First-principles data

r2SCAN+rVV10 run on P-3m1 BaMg2As2(10-11) on P3m1 CuScS2(11-20) finished: work of separation = 0.861 J/m², shortest distance across = 2.38 Å, interface dipole = -1.19 eV
r2SCAN+rVV10 run on Mo3Ga(100) [Pm-3n]/Ba2OTe(001) [P4/nmm] finished: shortest distance across = 3.01 Å, interface dipole = 2.35 eV
r2SCAN+rVV10 run on NiO(100) [Fm-3m]/CaZrO3(010) [Pnma] finished: work of separation = 1.86 J/m², shortest distance across = 2.05 Å, interface dipole = -0.0547 eV
r2SCAN+rVV10 run on BaO(100) [Fm-3m]/CsPbCl3(100) [Pm-3m] finished: work of separation = 0.696 J/m², shortest distance across = 2.52 Å, interface dipole = -2.27 eV
r2SCAN+rVV10 run on monolayer arsenene on Pb(111) finished: unrelaxed work of separation = 0.389 J/m², spacing = 3.24 Å, work function of the contact = 3.94 eV, change of vacuum level on adding the sheet = 0.283 eV
HSE06 with r2SCAN's spin-orbit shift run on MgCl2/W0.25Mo0.75Se2 vdW heterojunction finished: calculated lower sheet's gap = 1.78 eV, calculated upper sheet's gap = 7.44 eV
r2SCAN+rVV10 with HSE06 band edges run on Fm-3m Cu(111) on P-3m1 Nd2O3(0001), fit 2 (remark: this method failed a lab check: a barrier's change between two metals on one substrate; 4f levels left out) finished: electron barrier = 2.35 eV, hole barrier = 2.92 eV
r2SCAN+rVV10 run on two-layer PbO finished: work of separation = 0.342 J/m², shear stiffness = 43.1 GPa/nm, gap between the layers' outermost nuclei = 2.70 Å
DFT (r2SCAN) run on W7Mo (space group Im-3m, No. 229) finished: density = 18.06 g/cm³, energy above competing phases = 8 meV/atom, cohesive energy = 7.67 eV/atom, states at Fermi level = 0.38 per eV per atom
r2SCAN+rVV10 with HSE06 band edges run on R-3m SrSn2As2(0001) on Pmn21 Cu3PSe4(010) (remark: this method failed a lab check: a barrier's change between two metals on one substrate) finished: electron barrier = 0.159 eV, hole barrier = 0.913 eV
r2SCAN+rVV10 run on AlInN2(010) [Pmc21] [wurtzite (10-10)]/TeO3(01-12) [R-3c] finished: work of separation = 1.96 J/m², shortest distance across = 2.00 Å, interface dipole = -3.74 eV
r2SCAN+rVV10 run on MoSe2/GeSe vdW heterojunction finished: binding energy = 20.3 meV/Å², spacing = 3.34 Å, interface dipole = 0.0183 eV
r2SCAN+rVV10 run on LaCu2(0001) [P6/mmm]/Ru7B3(0001) [P63mc] finished: work of separation = 3.88 J/m², shortest distance across = 2.40 Å, contact potential = -0.371 eV
r2SCAN+rVV10 with HSE06 band edges run on Rb2HgO2(110) [I4/mmm]/GaP(110) [F-43m] finished: valence offset (film less substrate) = -2.06 eV, conduction offset (film less substrate) = -0.877 eV
HSE06 + spin-orbit coupling run on Al0.0625In0.9375P–Ga0.5In0.5As heterointerface, pseudomorphic on InP(001) finished: electron barrier from the first layer into the second = -0.379 eV, hole barrier from the first layer into the second = -0.452 eV, calculated first layer's gap = 1.48 eV, calculated second layer's gap = 0.652 eV
r2SCAN+rVV10 run on TiN(100) [Fm-3m]/Li2Se(111) [Fm-3m] finished: shortest distance across = 2.09 Å, interface dipole = 0.362 eV
r2SCAN+rVV10 run on Pmn21 Ag3PSe4(010) on Fm-3m SrF2(111) finished: work of separation = 0.344 J/m², shortest distance across = 2.57 Å, interface dipole = 0.444 eV
r2SCAN+rVV10 run on two-layer YTe3 (remark: this method failed a lab check: work of separation) finished: work of separation = 0.375 J/m²
DFT (r2SCAN) run on Zn3Al2Te6 (space group R3, No. 146) finished: formation energy = -0.56 eV/atom
r2SCAN+rVV10 run on K2O(110) [Fm-3m]/Cu2GeSe3(010) [Cc] finished: work of separation = 1.42 J/m², shortest distance across = 1.74 Å, interface dipole = -3.29 eV
hybrid DFT (HSE06) run on BaSiS3 (space group P21/c) finished: calculated band gap = 3.91 eV
r2SCAN+rVV10 with HSE06 band edges run on ZnSe(100) [F-43m]/SrMoO4(001) [I41/a] finished: valence offset (film less substrate) = 3.58 eV, conduction offset (film less substrate) = 0.736 eV
r2SCAN+rVV10 run on Ti2AlN(0001) [P63/mmc]/Ge(111) [Fd-3m] finished: shortest distance across = 2.55 Å, interface dipole = -0.000340 eV
HSE06 + spin-orbit coupling run on In0.0625Al0.5Ga0.4375As/Al0.125Ga0.875As on AlAs0.75P0.25(001) finished: electron barrier from the first layer into the second = -0.185 eV, hole barrier from the first layer into the second = -0.188 eV, calculated first layer's gap = 1.85 eV, calculated second layer's gap = 1.47 eV
DFT (r2SCAN) run on Mn4Fe3Al (space group R-3m) finished: volume = 12.7 Å³/atom
r2SCAN+rVV10 with HSE06 band edges run on CaSnO3(0001) [R-3]/CaS(100) [Fm-3m] finished: valence offset (film less substrate) = -2.02 eV, conduction offset (film less substrate) = -0.615 eV
DFT (r2SCAN) run on amorphous ZrO2 covered by CdW (remark: a learned potential made the glass; this method failed a lab check: effective work function on HfO₂) finished: effective work function = 3.96 eV
HSE06 + spin-orbit coupling run on Ga0.5In0.5As–Al0.3125In0.6875As heterointerface, pseudomorphic on InP(001) finished: electron barrier from the first layer into the second = 0.248 eV, hole barrier from the first layer into the second = 0.103 eV, calculated first layer's gap = 0.652 eV, calculated second layer's gap = 1.00 eV
r2SCAN+rVV10 with HSE06 band edges run on TiS3(001) [P21/m]/Se(10-10) [P3121] finished: valence offset (film less substrate) = -0.515 eV, conduction offset (film less substrate) = -1.00 eV
r2SCAN+rVV10 with HSE06 band edges run on Si3Ge(112) [P-4m2] [diamond structure (110)] contacted by Au(111) [Fm-3m] (remark: this method failed a lab check: a barrier's change between two metals on one substrate) finished: electron barrier = 0.566 eV, hole barrier = 0.259 eV
r2SCAN+rVV10 with HSE06 band edges run on ZrTe2/monolayer SnO contact (remark: this method failed a lab check: a barrier's change between two contacts, against spectra) finished: electron barrier = 2.67 eV, hole barrier = 1.32 eV
r2SCAN+rVV10 with HSE06 band edges run on Pm-3m Ni3Ge(110) on P2/c YTaO4(001) (remark: this method failed a lab check: a barrier's change between two metals on one substrate) finished: electron barrier = 1.43 eV, hole barrier = 4.20 eV